Calculated properties

compound & case & theory & remark & desorption energy of the gas-phase product [eV] \\
\hline
a-SiO$_2$ with 4.1 F atoms/nm² & etch step (*O)SiF3 + FNO(g) → *ONO + SiF4(g) (FNO breaking the last Si-O back bond; once the site has reacted with 2 HF), four-coordinate Si site, Si-F = 1.56/1.57/1.57 Å and Si-O = 1.60 Å in the initial state, 1.60 Å bond dissociates, 1.45 nm² periodic cell & RPBE//r2SCAN+rVV10 & not checked against measurements; a better way to the gas may need less; one patch of a glass that a learned potential made; one site of one small amorphous model; the surface is metastable, as it has a lower form & -0.87 \\